Relaxed structures from a DFT study of these cases:
- (cyclopentadienyl)tris(dimethylamido)zirconium adsorbed on a full inhibitor layer of (dimethylamino)trimethylsilane (bound by SiMe3(NMe2) + H* → SiC3H9* + C2H7N; 2.5 per nm²) on amorphous HfO2 with 6.7 OH per nm²
- the reaction O-H* + ZrCp(NMe2)3 → O-Zr(C5H5)(NMe2)2* + HNMe2 (ZrCp(NMe2)3 = (cyclopentadienyl)tris(dimethylamido)zirconium) at a full inhibitor layer of (dimethylamino)trimethylsilane (bound by SiMe3(NMe2) + H* → SiC3H9* + C2H7N; 2.5 per nm²) on amorphous HfO2 with 6.7 OH per nm²
- the reaction O-[C3H9Si]* + ZrCp(NMe2)3 → O-Zr(C5H5)(NMe2)2* + [C3H9Si]NMe2 (ZrCp(NMe2)3 = (cyclopentadienyl)tris(dimethylamido)zirconium) at a full inhibitor layer of (dimethylamino)trimethylsilane (bound by SiMe3(NMe2) + H* → SiC3H9* + C2H7N; 2.5 per nm²) on amorphous HfO2 with 6.7 OH per nm²
- (cyclopentadienyl)tris(dimethylamido)zirconium adsorbed on a full inhibitor layer of (dimethylamino)trimethylsilane (bound by SiMe3(NMe2) + H* → SiC3H9* + C2H7N; 2.5 per nm²), less one molecule per cell, on amorphous HfO2 with 6.7 OH per nm²
- the reaction O-H* + ZrCp(NMe2)3 → O-Zr(C5H5)(NMe2)2* + HNMe2 (ZrCp(NMe2)3 = (cyclopentadienyl)tris(dimethylamido)zirconium) at a full inhibitor layer of (dimethylamino)trimethylsilane (bound by SiMe3(NMe2) + H* → SiC3H9* + C2H7N; 2.5 per nm²), less one molecule per cell, on amorphous HfO2 with 6.7 OH per nm²
- the reaction O-[C3H9Si]* + ZrCp(NMe2)3 → O-Zr(C5H5)(NMe2)2* + [C3H9Si]NMe2 (ZrCp(NMe2)3 = (cyclopentadienyl)tris(dimethylamido)zirconium) at a full inhibitor layer of (dimethylamino)trimethylsilane (bound by SiMe3(NMe2) + H* → SiC3H9* + C2H7N; 2.5 per nm²), less one molecule per cell, on amorphous HfO2 with 6.7 OH per nm²

They can include metastable forms and reference structures, such as a clean host or a free molecule. Learned potentials proposed many of the starting structures, and made any amorphous part.

A slab (C17H53Hf28N3O63Si2Zr), relaxed in r2SCAN+rVV10 with the first 49 atoms held:
167
Lattice="11.0452 0 0 -0.3012 10.8186 0 0 0 32.5" pbc="T T F"
H 3.936 6.808 6
O 4.147 7.473 6.655
H 0.503 1.544 7.021
H 2.618 3.776 7.005
O 1.034 0.885 7.479
O 1.971 3.436 7.627
H 6.892 8.544 7.691
O 1.544 9.102 7.869
O 9.528 8.735 8.066
Hf 3.057 7.979 8.209
H 4.377 10.627 8.22
O 2.018 6.307 8.3
O 4.565 9.685 8.312
O 6.901 8.257 8.61
Hf -0.088 9.996 8.559
O 10.165 4.413 8.75
Hf 2.333 1.742 8.914
O 4.261 1.958 8.916
Hf 1.026 4.792 8.981
H 6.879 6.044 8.958
O 9.872 0.572 9.287
O 6.962 5.309 9.578
O 7.571 2.533 9.751
Hf 8.725 8.243 9.782
O 1.72 0.124 9.932
Hf 5.617 9.168 10.042
O 1.548 3.061 10.13
Hf 8.717 4.309 10.109
O 3.958 7.954 10.117
Hf 5.618 2.347 10.356
O 9.403 6.454 10.389
O 10.53 9.066 10.431
O 5.564 0.263 10.567
Hf 8.797 1.012 10.78
O 7.66 9.826 10.836
O 0.983 5.385 10.872
O 5.046 4.194 10.951
O 6.887 7.56 10.973
O 9.74 2.813 11.216
Hf 6.206 5.764 11.69
O 1.466 8.172 11.661
Hf 0.733 10.249 11.7
Hf -0.152 6.857 11.828
Hf 0.517 3.438 11.92
O 7.726 4.499 11.956
O 4.279 2.079 12.061
O 6.846 1.814 12.203
Hf 3.387 7.977 12.179
O 5.192 9.052 12.168
O 9.963 0.172 12.263
O 0.991 1.487 12.344
O 4.182 6.117 12.35
O 2.789 10.183 12.544
Hf 5.155 0.297 12.629
O 10.291 5.041 12.596
Hf 7.389 8.702 12.737
Hf 4.047 3.969 12.818
O 9.407 8.099 12.787
O 2.085 3.952 13.152
O 6.751 6.892 13.471
O 6.704 10.467 13.469
Hf 7.489 3.143 13.598
O 5.805 4.296 13.629
O 0.448 9.909 13.73
O 0.375 6.886 13.918
Hf 10.793 1.071 13.991
O -0.057 3.163 14.216
O 3.004 8.111 14.235
O 8.869 1.745 14.264
O 4.455 0.078 14.525
Hf 10.227 5.162 14.58
Hf 10.154 8.606 14.749
O 8.284 4.711 14.818
O 7.949 8.775 14.831
Hf 2.249 10.083 14.758
O 3.898 2.814 15.015
H 5.798 4.889 14.984
Hf 7.908 0.144 15.125
O 1.569 1.23 15.074
O 6.564 1.878 15.062
Hf 1.872 3.342 15.128
O 3.212 5.209 15.089
Hf 7.426 6.709 15.366
Hf 1.919 6.81 15.367
O 9.629 10.534 15.395
O 9.459 6.851 15.631
O 0.754 5.059 15.806
O 5.88 5.345 15.902
O 0.988 8.628 15.868
Hf 4.894 1.38 16.002
O 3.103 10.726 16.702
O 6.21 10.712 16.656
Hf 4.18 4.759 16.878
O 6.616 7.736 16.914
H 6.099 9.77 16.892
O 2.997 6.59 17.149
H 0.214 1.534 17.249
O 2.447 3.539 17.192
H 10.302 3.025 17.354
H 2.495 10.792 17.444
O 5.054 2.856 17.499
H 6.004 7.238 17.466
H 9.022 9.596 17.765
C -0.053 2.372 17.899
H 3.021 7.093 17.965
H 7.971 1.545 18.132
H 5.677 2.888 18.235
H 0.217 10.302 18.414
Si 1.448 3.308 18.498
H 0.424 5.551 18.461
O 4.801 5.375 18.66
H 10.45 1.952 18.751
C 8.875 9.294 18.814
H 9.204 8.248 18.899
H 4.592 8.448 18.987
H 7.801 9.308 19.018
C 7.591 1.701 19.13
C 0.928 4.948 19.22
H 2.778 1.381 19.35
H 7.401 6.724 19.274
H 6.171 0.003 19.39
C -0.014 10.071 19.466
H 1.789 5.512 19.589
H 0.36 9.051 19.652
N 9.61 10.156 19.722
C 6.652 0.88 19.801
C 2.423 2.332 19.754
H 8.689 3.514 19.793
H 3.2 7.872 19.926
C 4.295 7.919 19.899
C 7.973 2.735 20.014
Si 5.098 6.219 20.024
H 3.305 2.899 20.065
H 0.243 4.803 20.06
H 0.538 10.763 20.103
C 6.938 6.437 20.221
H 1.82 2.119 20.64
H 7.404 5.508 20.558
H 4.599 8.543 20.745
Zr 8.853 0.506 21.039
H 7.169 7.215 20.951
C 6.442 1.422 21.094
C 7.258 2.565 21.226
H 3.315 5.221 21.457
C 4.402 5.321 21.507
H 4.827 4.316 21.578
H 5.777 1.021 21.843
H 9.789 3.71 21.781
H 9.178 8.327 21.806
N 10.27 1.676 21.98
H 7.339 3.191 22.103
H 0.449 3.389 22.13
C 10.465 3.06 22.337
H 4.644 5.851 22.432
H 1.188 1.091 22.531
N 8.092 9.966 22.543
H -0.285 10.592 22.468
C 0.139 0.829 22.733
C 8.667 8.65 22.714
H 7.901 7.897 22.961
H 10.291 3.229 23.412
H 9.397 8.635 23.542
H 7.314 0.573 23.659
C 7.362 10.358 23.73
H -0.022 0.918 23.818
H 6.482 9.719 23.906
H 7.993 10.289 24.63

A slab (C6H30Hf28O63Si2), relaxed in r2SCAN+rVV10 with the first 49 atoms held:
129
Lattice="11.0452 0 0 -0.3012 10.8186 0 0 0 30" pbc="T T F"
H 3.936 6.808 6
O 4.147 7.473 6.655
H 0.503 1.544 7.021
H 2.618 3.776 7.005
O 1.034 0.885 7.479
O 1.971 3.436 7.627
H 6.892 8.544 7.691
O 1.544 9.102 7.87
O 9.528 8.735 8.066
Hf 3.057 7.979 8.209
H 4.377 10.627 8.22
O 2.018 6.307 8.3
O 4.565 9.685 8.312
O 6.901 8.257 8.61
Hf -0.088 9.996 8.559
O 10.165 4.413 8.75
Hf 2.333 1.742 8.914
O 4.261 1.958 8.916
Hf 1.026 4.792 8.981
H 6.879 6.044 8.958
O 9.872 0.572 9.287
O 6.962 5.309 9.578
O 7.571 2.533 9.751
Hf 8.725 8.243 9.782
O 1.72 0.124 9.932
Hf 5.617 9.168 10.042
O 1.548 3.061 10.13
Hf 8.717 4.309 10.109
O 3.958 7.954 10.117
Hf 5.618 2.347 10.356
O 9.403 6.454 10.389
O 10.53 9.066 10.431
O 5.564 0.263 10.567
Hf 8.797 1.012 10.78
O 7.66 9.826 10.836
O 0.983 5.385 10.872
O 5.046 4.194 10.951
O 6.887 7.56 10.973
O 9.74 2.813 11.216
Hf 6.206 5.764 11.69
O 1.466 8.172 11.661
Hf 0.733 10.249 11.7
Hf -0.152 6.857 11.828
Hf 0.517 3.438 11.92
O 7.726 4.499 11.956
O 4.279 2.079 12.061
O 6.846 1.814 12.203
Hf 3.387 7.977 12.179
O 5.192 9.052 12.168
O 9.96 0.169 12.263
O 0.986 1.482 12.342
O 4.176 6.114 12.341
O 2.792 10.178 12.546
Hf 5.161 0.299 12.63
O 10.295 5.041 12.596
Hf 7.388 8.703 12.741
Hf 4.038 3.984 12.794
O 9.406 8.097 12.787
O 2.087 3.912 13.156
O 6.745 6.89 13.47
O 6.697 10.465 13.484
Hf 7.49 3.136 13.602
O 5.795 4.277 13.607
O 0.448 9.908 13.73
O 0.378 6.885 13.921
Hf 10.793 1.068 13.992
O -0.065 3.162 14.221
O 3.005 8.108 14.24
O 8.866 1.735 14.262
O 4.443 0.114 14.523
Hf 10.222 5.163 14.58
O 8.281 4.703 14.811
Hf 10.151 8.602 14.75
O 7.949 8.774 14.83
Hf 2.249 10.08 14.754
H 5.795 4.878 14.931
Hf 7.913 0.141 15.139
O 1.574 1.234 15.071
O 6.564 1.88 15.072
O 3.913 2.858 15.144
Hf 1.862 3.341 15.145
O 3.198 5.21 15.054
Hf 7.412 6.704 15.371
Hf 1.916 6.81 15.382
O 9.631 10.529 15.399
O 9.45 6.848 15.628
O 0.748 5.061 15.807
O 5.873 5.32 15.855
O 0.989 8.627 15.869
Hf 4.91 1.355 16.031
O 3.11 10.7 16.696
O 6.23 10.73 16.691
Hf 4.181 4.707 16.821
O 6.568 7.725 16.889
H 6.119 9.796 16.958
H 10.288 3.049 17.231
O 2.403 3.538 17.221
O 2.994 6.512 17.163
H 0.088 1.493 17.364
H 5.932 7.244 17.433
H 2.51 10.743 17.445
O 5.032 2.81 17.561
C 10.891 2.42 17.893
H 7.639 4.094 17.893
H 3.107 6.97 17.998
H 8.225 5.742 18.14
H 5.562 2.844 18.36
Si 1.379 3.302 18.503
O 4.972 5.459 18.515
C 7.801 4.869 18.648
H 0.449 5.591 18.574
H 10.255 2.154 18.742
H 2.556 1.264 19.321
H 8.568 4.508 19.34
C 0.936 4.929 19.293
Si 6.226 5.335 19.557
C 2.272 2.231 19.745
H 1.827 5.432 19.675
H 6.71 7.753 19.71
H 3.188 2.72 20.084
H 0.256 4.779 20.136
H 5.795 2.998 20.435
C 6.492 6.961 20.432
H 1.651 2.038 20.624
C 5.829 4.017 20.835
H 5.613 7.258 21.008
H 7.34 6.901 21.12
H 4.856 4.214 21.292
H 6.573 4.013 21.636

A slab (C6H30Hf28O63Si2), relaxed in r2SCAN+rVV10 with the first 49 atoms held:
129
Lattice="11.0452 0 0 -0.3012 10.8186 0 0 0 30" pbc="T T F"
H 3.936 6.808 6
O 4.147 7.473 6.655
H 0.503 1.544 7.021
H 2.618 3.776 7.005
O 1.034 0.885 7.479
O 1.971 3.436 7.627
H 6.892 8.544 7.691
O 1.544 9.102 7.87
O 9.528 8.735 8.066
Hf 3.057 7.979 8.209
H 4.377 10.627 8.22
O 2.018 6.307 8.3
O 4.565 9.685 8.312
O 6.901 8.257 8.61
Hf -0.088 9.996 8.559
O 10.165 4.413 8.75
Hf 2.333 1.742 8.914
O 4.261 1.958 8.916
Hf 1.026 4.792 8.981
H 6.879 6.044 8.958
O 9.872 0.572 9.287
O 6.962 5.309 9.578
O 7.571 2.533 9.751
Hf 8.725 8.243 9.782
O 1.72 0.124 9.932
Hf 5.617 9.168 10.042
O 1.548 3.061 10.13
Hf 8.717 4.309 10.109
O 3.958 7.954 10.117
Hf 5.618 2.347 10.356
O 9.403 6.454 10.389
O 10.53 9.066 10.431
O 5.564 0.263 10.567
Hf 8.797 1.012 10.78
O 7.66 9.826 10.836
O 0.983 5.385 10.872
O 5.046 4.194 10.951
O 6.887 7.56 10.973
O 9.74 2.813 11.216
Hf 6.206 5.764 11.69
O 1.466 8.172 11.661
Hf 0.733 10.249 11.7
Hf -0.152 6.857 11.828
Hf 0.517 3.438 11.92
O 7.726 4.499 11.956
O 4.279 2.079 12.061
O 6.846 1.814 12.203
Hf 3.387 7.977 12.179
O 5.192 9.052 12.168
O 9.966 0.175 12.262
O 0.995 1.491 12.348
O 4.181 6.121 12.348
O 2.787 10.185 12.549
Hf 5.163 0.299 12.628
O 10.291 5.045 12.6
Hf 7.388 8.704 12.741
Hf 4.043 3.959 12.819
O 9.408 8.103 12.789
O 2.077 3.98 13.154
O 6.754 6.896 13.473
O 6.703 10.47 13.48
Hf 7.494 3.149 13.592
O 5.81 4.307 13.606
O 0.446 9.913 13.731
O 0.379 6.887 13.925
Hf 10.788 1.071 13.993
O -0.059 3.164 14.213
O 3 8.111 14.242
O 8.862 1.743 14.271
O 4.466 0.067 14.526
Hf 10.229 5.164 14.585
Hf 10.147 8.612 14.749
O 8.289 4.705 14.821
O 7.949 8.781 14.833
Hf 2.25 10.081 14.754
O 3.886 2.814 14.919
H 5.795 4.888 14.936
O 6.548 1.9 15.047
Hf 7.903 0.151 15.141
O 1.562 1.238 15.079
Hf 1.871 3.341 15.119
O 3.218 5.233 15.107
Hf 7.423 6.714 15.375
Hf 1.906 6.821 15.38
O 9.623 10.536 15.4
O 9.461 6.854 15.629
O 0.76 5.051 15.814
O 5.879 5.334 15.863
O 0.989 8.638 15.87
Hf 4.867 1.412 15.965
O 3.094 10.759 16.688
O 6.208 10.803 16.691
Hf 4.19 4.819 16.87
O 6.608 7.724 16.911
H 6.077 9.886 16.993
O 2.512 3.48 17.183
O 2.952 6.57 17.198
H 0.125 1.479 17.34
H 10.384 3.069 17.252
H 2.768 0.044 17.409
O 5.1 2.914 17.476
H 5.993 7.249 17.485
C -0.068 2.406 17.889
H 5.968 3.004 17.881
H 7.699 4.213 17.857
H 3.046 7.076 18.007
H 8.273 5.835 18.225
Si 1.509 3.215 18.487
O 5.01 5.594 18.531
H 0.663 5.529 18.642
C 7.831 4.937 18.669
H 10.353 2.149 18.751
H 2.498 1.062 19.288
C 1.137 4.832 19.336
H 8.575 4.525 19.357
Si 6.246 5.376 19.584
C 2.388 2.077 19.677
H 2.05 5.296 19.721
H 6.733 7.784 19.847
H 3.389 2.452 19.901
H 0.463 4.675 20.182
H 5.752 3.023 20.274
C 6.539 6.955 20.533
H 1.837 2.004 20.619
C 5.816 3.994 20.772
H 5.675 7.217 21.148
H 4.85 4.18 21.248
H 7.406 6.863 21.194
H 6.563 3.907 21.564

A slab (C6H30Hf28O63Si2), relaxed in r2SCAN+rVV10 with the first 49 atoms held:
129
Lattice="11.0452 0 0 -0.3012 10.8186 0 0 0 30" pbc="T T F"
H 3.936 6.808 6
O 4.147 7.473 6.655
H 0.503 1.544 7.021
H 2.618 3.776 7.005
O 1.034 0.885 7.479
O 1.971 3.436 7.627
H 6.892 8.544 7.691
O 1.544 9.102 7.87
O 9.528 8.735 8.066
Hf 3.057 7.979 8.209
H 4.377 10.627 8.22
O 2.018 6.307 8.3
O 4.565 9.685 8.312
O 6.901 8.257 8.61
Hf -0.088 9.996 8.559
O 10.165 4.413 8.75
Hf 2.333 1.742 8.914
O 4.261 1.958 8.916
Hf 1.026 4.792 8.981
H 6.879 6.044 8.958
O 9.872 0.572 9.287
O 6.962 5.309 9.578
O 7.571 2.533 9.751
Hf 8.725 8.243 9.782
O 1.72 0.124 9.932
Hf 5.617 9.168 10.042
O 1.548 3.061 10.13
Hf 8.717 4.309 10.109
O 3.958 7.954 10.117
Hf 5.618 2.347 10.356
O 9.403 6.454 10.389
O 10.53 9.066 10.431
O 5.564 0.263 10.567
Hf 8.797 1.012 10.78
O 7.66 9.826 10.836
O 0.983 5.385 10.872
O 5.046 4.194 10.951
O 6.887 7.56 10.973
O 9.74 2.813 11.216
Hf 6.206 5.764 11.69
O 1.466 8.172 11.661
Hf 0.733 10.249 11.7
Hf -0.152 6.857 11.828
Hf 0.517 3.438 11.92
O 7.726 4.499 11.956
O 4.279 2.079 12.061
O 6.846 1.814 12.203
Hf 3.387 7.977 12.179
O 5.192 9.052 12.168
O 9.968 0.175 12.26
O 4.181 6.122 12.349
O 0.997 1.492 12.35
Hf 5.16 0.298 12.629
O 10.291 5.044 12.6
O 2.787 10.187 12.552
Hf 7.387 8.704 12.741
Hf 4.043 3.956 12.821
O 9.409 8.102 12.79
O 2.075 3.992 13.153
O 6.752 6.897 13.471
O 6.703 10.47 13.48
Hf 7.494 3.151 13.59
O 5.812 4.31 13.608
O 0.446 9.913 13.732
O 0.38 6.886 13.926
Hf 10.788 1.071 13.994
O -0.056 3.163 14.214
O 3.001 8.112 14.243
O 8.862 1.744 14.269
O 4.468 0.067 14.528
Hf 10.235 5.161 14.586
O 8.293 4.708 14.82
Hf 10.147 8.612 14.75
O 7.947 8.778 14.834
Hf 2.25 10.086 14.758
O 3.879 2.802 14.879
H 5.796 4.888 14.944
O 6.549 1.903 15.046
Hf 7.9 0.154 15.141
O 1.559 1.236 15.082
Hf 1.876 3.342 15.117
O 3.221 5.234 15.119
Hf 7.431 6.712 15.372
Hf 1.906 6.824 15.381
O 9.621 10.536 15.398
O 9.467 6.851 15.633
O 0.766 5.048 15.816
O 5.884 5.335 15.869
O 0.989 8.641 15.87
Hf 4.861 1.425 15.958
O 3.103 10.772 16.691
O 6.208 10.816 16.694
Hf 4.192 4.841 16.884
O 6.653 7.691 16.942
H 6.072 9.906 17.01
O 2.543 3.461 17.177
O 2.936 6.582 17.205
H -0.002 1.653 17.309
H 2.799 0.055 17.43
H 10.4 3.314 17.393
O 5.135 2.949 17.452
H 6.05 7.214 17.529
H 6.047 3.087 17.73
C 10.957 2.546 17.937
H 3.028 7.092 18.012
H 8.058 5.266 18.195
Si 1.583 3.154 18.508
O 4.992 5.614 18.548
H 10.36 2.267 18.81
H 7.631 3.658 18.792
H 0.952 5.505 18.894
C 7.701 4.715 19.07
H 2.076 0.818 19.243
C 2.398 1.82 19.538
H 3.487 1.87 19.461
C 1.401 4.716 19.502
Si 6.103 5.448 19.74
H 6.919 7.788 19.694
H 8.486 4.78 19.829
H 2.364 5.076 19.876
H 0.751 4.542 20.364
C 6.49 7.128 20.452
H 2.135 1.932 20.593
H 5.164 3.343 20.654
H 5.59 7.607 20.845
C 5.423 4.322 21.065
H 7.209 7.051 21.272
H 4.522 4.742 21.517
H 6.151 4.165 21.865

A slab (C17H53Hf28N3O63Si2Zr), relaxed in r2SCAN+rVV10 with the first 49 atoms held:
167
Lattice="11.0452 0 0 -0.3012 10.8186 0 0 0 32.5" pbc="T T F"
H 3.936 6.808 6
O 4.147 7.473 6.655
H 0.503 1.544 7.021
H 2.618 3.776 7.005
O 1.034 0.885 7.479
O 1.971 3.436 7.627
H 6.892 8.544 7.691
O 1.544 9.102 7.869
O 9.528 8.735 8.066
Hf 3.057 7.979 8.209
H 4.377 10.627 8.22
O 2.018 6.307 8.3
O 4.565 9.685 8.312
O 6.901 8.257 8.61
Hf -0.088 9.996 8.559
O 10.165 4.413 8.75
Hf 2.333 1.742 8.914
O 4.261 1.958 8.916
Hf 1.026 4.792 8.981
H 6.879 6.044 8.958
O 9.872 0.572 9.287
O 6.962 5.309 9.578
O 7.571 2.533 9.751
Hf 8.725 8.243 9.782
O 1.72 0.124 9.932
Hf 5.617 9.168 10.042
O 1.548 3.061 10.13
Hf 8.717 4.309 10.109
O 3.958 7.954 10.117
Hf 5.618 2.347 10.356
O 9.403 6.454 10.389
O 10.53 9.066 10.431
O 5.564 0.263 10.567
Hf 8.797 1.012 10.78
O 7.66 9.826 10.836
O 0.983 5.385 10.872
O 5.046 4.194 10.951
O 6.887 7.56 10.973
O 9.74 2.813 11.216
Hf 6.206 5.764 11.69
O 1.466 8.172 11.661
Hf 0.733 10.249 11.7
Hf -0.152 6.857 11.828
Hf 0.517 3.438 11.92
O 7.726 4.499 11.956
O 4.279 2.079 12.061
O 6.846 1.814 12.203
Hf 3.387 7.977 12.179
O 5.192 9.052 12.168
O 9.925 0.172 12.281
O 0.969 1.468 12.338
O 4.18 6.113 12.339
O 2.778 10.161 12.541
Hf 5.177 0.315 12.642
O 10.278 5.036 12.571
Hf 7.379 8.694 12.749
Hf 4.049 4.001 12.786
O 9.4 8.093 12.787
O 2.108 3.868 13.155
O 6.76 6.864 13.498
O 6.694 10.452 13.476
Hf 7.452 3.131 13.613
O 5.77 4.296 13.666
O 0.431 9.894 13.722
O 0.393 6.856 13.904
Hf 10.758 1.063 13.988
O -0.066 3.154 14.174
O 3.009 8.082 14.246
O 8.855 1.775 14.332
O 4.402 0.113 14.502
Hf 10.224 5.141 14.546
Hf 10.147 8.597 14.732
Hf 2.239 10.062 14.741
O 8.258 4.729 14.837
O 7.907 8.735 14.842
O 6.471 1.863 14.931
O 1.542 1.202 15.083
Hf 1.861 3.298 15.146
H 5.73 4.96 15.114
O 3.195 5.151 15.083
Hf 7.865 0.147 15.156
O 3.88 2.83 15.368
Hf 7.447 6.661 15.392
Hf 1.929 6.766 15.382
O 9.605 10.504 15.387
O 9.468 6.829 15.582
O 0.743 5.034 15.768
O 0.967 8.597 15.86
O 5.823 5.402 16.025
Hf 4.993 1.208 16.088
O 6.253 10.758 16.648
O 3.136 10.574 16.684
H 6.672 8.624 16.839
H 10.463 1.931 16.87
Hf 4.097 4.526 16.895
H 10.118 3.651 17.169
O 2.952 6.408 17.19
O 7.037 7.794 17.197
O 2.244 3.471 17.286
H 8.74 5.364 17.443
H 2.538 10.636 17.435
O 5.127 2.703 17.573
C 10.497 2.732 17.613
H 10.172 9.987 17.564
H -0.075 6.005 17.789
H 0.095 7.747 17.943
H 2.873 6.71 18.097
H 5.786 9.683 18.075
H 1.314 0.494 18.179
H 8.236 0.543 18.151
H 9.806 2.442 18.412
H 5.663 2.802 18.362
Si 1.143 2.923 18.391
C 10.753 6.857 18.441
C 8.618 5.734 18.474
C 9.726 10.089 18.543
H 5 7.418 18.649
H 3.743 8.676 18.565
H 7.542 5.845 18.658
N 9.329 6.974 18.693
C 8.866 0.012 18.849
C 1.655 1.208 18.933
O 4.427 4.929 18.864
H 2.735 1.142 19.054
H 8.962 4.927 19.134
C 4.639 8.339 19.102
N 5.679 9.379 19.056
Zr 7.985 8.419 19.214
H 0.276 6.711 19.37
H 4.165 10.817 19.364
H 6.124 0.618 19.459
C 5.181 10.594 19.71
H 0.032 4.62 19.8
C 10.201 9.521 19.752
H 1.188 0.921 19.877
H 7.016 3.456 19.893
C 0.963 4.06 19.868
H 1.78 4.778 19.942
H 0.032 8.904 19.863
H 4.373 8.14 20.14
H 4.309 1.992 20.214
C 8.33 10.719 20.245
Si 4.741 4.434 20.386
C 6.572 4.122 20.642
H 7.132 5.053 20.625
H 7.818 0.344 20.797
H 0.927 3.489 20.799
C 9.35 9.922 20.798
H 5.146 10.483 20.795
H 2.89 2.773 20.897
C 3.976 2.793 20.872
H 9.181 6.202 21.103
N 7.56 7.551 21.078
H 3.11 5.956 21.494
H 6.729 3.653 21.618
C 4.165 5.703 21.631
H 4.749 6.618 21.553
H 5.96 8.828 21.585
C 8.545 6.757 21.792
H 9.442 9.638 21.835
H 4.334 2.554 21.878
C 6.758 8.257 22.057
H 9.2 7.388 22.418
H 8.058 6.042 22.471
H 4.282 5.321 22.649
H 7.358 8.956 22.666
H 6.288 7.556 22.761

A slab (C15H46Hf28N2O63Si2Zr), relaxed in r2SCAN+rVV10 with the first 49 atoms held:
157
Lattice="11.0452 0 0 -0.3012 10.8186 0 0 0 32.5" pbc="T T F"
H 3.936 6.808 6
O 4.147 7.473 6.655
H 0.503 1.544 7.021
H 2.618 3.776 7.005
O 1.034 0.885 7.479
O 1.971 3.436 7.627
H 6.892 8.544 7.691
O 1.544 9.102 7.869
O 9.528 8.735 8.066
Hf 3.057 7.979 8.209
H 4.377 10.627 8.22
O 2.018 6.307 8.3
O 4.565 9.685 8.312
O 6.901 8.257 8.61
Hf -0.088 9.996 8.559
O 10.165 4.413 8.75
Hf 2.333 1.742 8.914
O 4.261 1.958 8.916
Hf 1.026 4.792 8.981
H 6.879 6.044 8.958
O 9.872 0.572 9.287
O 6.962 5.309 9.578
O 7.571 2.533 9.751
Hf 8.725 8.243 9.782
O 1.72 0.124 9.932
Hf 5.617 9.168 10.042
O 1.548 3.061 10.13
Hf 8.717 4.309 10.109
O 3.958 7.954 10.117
Hf 5.618 2.347 10.356
O 9.403 6.454 10.389
O 10.53 9.066 10.431
O 5.564 0.263 10.567
Hf 8.797 1.012 10.78
O 7.66 9.826 10.836
O 0.983 5.385 10.872
O 5.046 4.194 10.951
O 6.887 7.56 10.973
O 9.74 2.813 11.216
Hf 6.206 5.764 11.69
O 1.466 8.172 11.661
Hf 0.733 10.249 11.7
Hf -0.152 6.857 11.828
Hf 0.517 3.438 11.92
O 7.726 4.499 11.956
O 4.279 2.079 12.061
O 6.846 1.814 12.203
Hf 3.387 7.977 12.179
O 5.192 9.052 12.168
O 9.965 0.182 12.256
O 1.006 1.49 12.346
O 4.192 6.126 12.364
Hf 5.183 0.307 12.626
O 10.262 5.044 12.575
O 2.773 10.177 12.551
Hf 4.059 3.946 12.837
O 9.395 8.123 12.775
Hf 7.378 8.675 12.761
O 2.087 4.019 13.142
O 6.766 6.883 13.522
O 6.722 10.461 13.463
Hf 7.474 3.173 13.598
O 5.798 4.314 13.669
O 0.438 9.906 13.719
O 0.4 6.879 13.888
Hf 10.766 1.073 13.978
O -0.053 3.161 14.157
O 8.857 1.779 14.304
O 3.024 8.096 14.261
Hf 10.198 5.15 14.549
O 4.175 10.797 14.509
Hf 10.136 8.617 14.711
Hf 2.231 10.07 14.732
O 3.836 2.713 14.858
O 8.258 4.693 14.872
O 7.94 8.783 14.902
O 6.511 1.882 14.987
Hf 7.869 0.173 15.134
O 1.511 1.219 15.09
Hf 1.866 3.317 15.083
H 5.788 4.833 15.205
O 3.219 5.164 15.207
Hf 1.904 6.789 15.365
O 9.611 10.537 15.368
Hf 7.388 6.729 15.492
O 9.436 6.841 15.468
O 0.751 5.061 15.757
Hf 4.865 1.345 15.933
H 5.196 8.372 15.871
O 0.966 8.604 15.861
O 5.866 5.276 16.11
O 5.864 7.982 16.451
H 10.322 2.604 16.63
O 6.139 10.693 16.612
O 3.039 10.774 16.656
Hf 4.069 4.758 17.037
O 2.394 3.404 17.199
O 2.927 6.569 17.227
H 2.678 0.152 17.326
H 8.93 1.047 17.336
O 5.129 2.865 17.411
H 10.18 4.208 17.37
H 6.058 3.092 17.535
C 10.488 3.178 17.544
H 10.02 7.775 17.572
N 7.944 7.285 17.74
H 9.687 6.099 17.943
H 2.931 7.083 18.039
Zr 6.724 9.258 17.993
H 0.946 0.673 18.078
C 9.35 7.126 18.128
H 3.689 9.139 18.058
H 9.921 9.693 18.113
C 8.677 0.449 18.2
H 9.829 2.759 18.31
Si 1.16 3.095 18.288
H 7.535 5.309 18.419
H 6.143 6.412 18.483
C 7.219 6.347 18.61
C 9.069 10.12 18.616
C 1.321 1.326 18.874
O 4.33 5.02 19.019
C 7.663 0.731 19.143
H 2.337 1.036 19.143
H 6.927 1.519 19.086
C 3.882 8.973 19.119
H 1.084 5.373 19.167
H 9.491 7.316 19.199
N 5.286 8.767 19.383
H 3.294 8.105 19.47
C 1.097 4.382 19.63
H 0.683 1.143 19.744
H 4.464 1.984 19.727
H 7.445 6.547 19.665
H 3.481 9.842 19.669
C 8.488 9.692 19.842
H 7.091 3.866 20.217
H 0.159 4.263 20.181
C 7.457 10.594 20.169
H 1.911 4.358 20.346
H 8.812 8.852 20.438
Si 4.631 4.357 20.488
C 4.117 2.553 20.592
H 3.04 2.419 20.679
C 5.472 8.343 20.751
H 4.957 7.389 20.918
C 6.445 4.337 20.963
H 6.524 8.192 20.99
H 6.815 10.542 21.033
H 6.845 5.327 21.18
H 4.568 2.115 21.488
H 3.054 6.06 21.457
H 5.057 9.068 21.471
H 6.53 3.747 21.881
C 3.722 5.293 21.853
H 3.114 4.612 22.455
H 4.422 5.785 22.533
